DFT results

| crystal | method | remark | per-atom formation energy [eV/atom] |
|---|---|---|---|
| amorphous Ge40Sb15S45 | r²SCAN+D3 | a learned potential made the glass | -0.132 |